Calculated properties

N2 on low-cristobalite SiO2(101) with OSiMe3 and OH densities of 2.4 and 2.4 per nm², respectively, not dissociated, surface concentration 0.61E14 cm-2 | ωB97M-V//r2SCAN+rVV10 (remark: not checked against measurements; one of several forms of this termination) | adsorption energy (negative if bound): -0.21 eV
polar orthorhombic (Pca21) Hf0.5Zr0.5O2 with Co on 3.12% of the cation sites and compensating vacancies on 1.56% of the O sites, stress-free, one quasi-random Zr16Hf15CoO63 cell | LDA (remark: the gap is narrow, which makes responses unsure) | mean static permittivity (at fixed strain): 23.0 | static permittivity along the long axis a (at fixed strain): 20.2 | static permittivity along b (at fixed strain): 24.7 | static permittivity along the polar axis c (at fixed strain): 24.1
bare NiSi(010), in the setting Pnma, whose b is the shortest axis, C atom (in CH3Al; bonded to 3 H and Al) of reacted AlHMe2 (split into CH4Al (on Ni and Si) and CH3 (on Si)), coverage 0.89 per nm² | PBEsol ΔSCF on r2SCAN+rVV10 geometries (remark: its lab check passed, but had no case like this; the thin slab distorts; the surface is metastable, as it has a lower form; other products may be lower) | core-level C 1s binding energy (from the Fermi level, calibrated to one measured line): 283.05 eV
Si–C bond cleavage in the SiC or SiCO cluster model SiF3-CH2SiH3 by HF2⁻ in aqueous solution, 3 added explicit waters, c(etchant) = 1 mol/L, along the associative path | DLPNO-CCSD(T)/CBS//B3LYP-D4 plus ωB97M-V/SMD solvation (remark: this method missed its lab check; the change with temperature is unreliable) | log10 of the Eyring rate per bond in s⁻¹ (80 °C, 1 mol/L of etchant): -6.4
antipolar o-HfO2 (Pbca) containing 12.5% La and 6.25% Ce on a cation basis plus compensating V_O on 3.12% of the O sublattice, zero stress, one Hf26La4Ce2O62 special quasirandom structure (SQS) | r²SCAN (remark: not checked against measurements; the polar phase is strongly distorted) | energy relative to the polar Pca21 phase: 7.4 meV per formula unit
A-La2O3, nickel substituting for lanthanum, charge-state-specific ground-state geometry | HSE (remark: the supercell may bias an open shell's anisotropy; not checked against measurements) | transition level above the valence band top at a hydrostatic volume change of -1.5% (0/-1): 1.694 eV | transition level above the valence band top at a hydrostatic volume change of +1.5% (0/-1): 1.673 eV | transition level above the valence band top at -2% biaxial strain in the (001) plane (0/-1): 1.791 eV | transition level above the valence band top at +2% biaxial strain in the (001) plane (0/-1): 1.504 eV | transition level above the valence band top at -1% strain under uniaxial stress along [100] in the most favourable orientation (0/-1): 1.645 eV | transition level above the valence band top at +1% strain under uniaxial stress along [100] in the most favourable orientation (0/-1): 1.641 eV
acac adsorbed on Mo(321), acac: acetylacetonate | r2SCAN+rVV10//rev-vdW-DF2 (remark: the same calculation in rev-vdW-DF2 missed its lab check) | formation energy (against CH4(g), H2O(g) and H2(g)): 2.22 eV
α-Al2O3(0001) (hydroxylated, bridging OH: 15.3 nm⁻²), band of the antisymmetric Mo-F stretch of F bonded to Mo (4 modes per cell) at the reacting site before the step O-MoF5* + H2O → O-MoF4(OH)* + HF (earlier: MoF6 binds at O-H and loses F as HF), computational cell 1.4 nm² in area | GGA-PBEsol (remark: not checked against measurements; less sure, as it couples to atoms that were held) | infrared intensity (per cell, field normal to the surface): 30 km/mol
SiBCN glass (H atomic fraction 8%, model stoichiometry Si28B24N54C8H10), one H2O molecule, transition state at a single cell's bottleneck: centre to nearest atom of the empty glass 1.7 Å, shortest guest–glass separation O···B 1.63 Å | r2SCAN+rVV10 (remark: the glass is a bond-switching model; for the intact gas, which may also react with the glass; the gas only turns or shifts at the saddle) | Bader charge of the molecule: -0.02 e | longest bond length in the molecule: 0.979 Å | largest displacement of an atom of the glass: 0.86 Å | strain energy of the glass: 1.01 eV
amorphous HfO2 with 6.7 OH per 100 Å² of surface, 1,2-ethanedithiol adsorbed, lateral cell area 1.19 nm², under 10 Pa of gas | transition-state theory on r2SCAN+rVV10 (remark: not checked against measurements; one patch of a glass that a learned potential made) | log10 of the equilibrium fractional coverage by the intact molecule, ignoring reactions (250 °C): -2.5
gas-phase negative ion formation via e⁻ + AlHF2 → AlHF + F⁻ | ωB97M-V//ωB97X-D3(BJ) (remark: not checked against measurements) | thermochemical threshold energy at 0 K: 3.45 eV
amorphous In-Ga-Zn oxide (In:Ga:Zn = 10:1:1), O atom (of a hydroxyl; neighbours In at 2.08 Å (which has 5 O), In at 2.12 Å (5 O); H at 1.008 Å; 1.01 Å from the defect) at interstitial H (charge -1; as a hydroxyl; nearest metals In at 2.6 Å, In at 2.6 Å, In at 2.8 Å, In at 2.9 Å and In at 3.0 Å) | r²SCAN (remark: such values missed their lab check; a learned potential made the glass; it may ionize in a larger cell; metals trap two of the electrons, and in HSE06 such forms are almost never as stable as charge +1; includes a lasting rearrangement of the glass) | quadrupole coupling C_Q of ¹⁷O: 5.57 MHz | field-gradient asymmetry η: 0.71